{"formula": "alpha-Rh2As (100) surface", "case": "2 Rh termination above As", "xc": "r2SCAN", "work function [eV]": 4.7}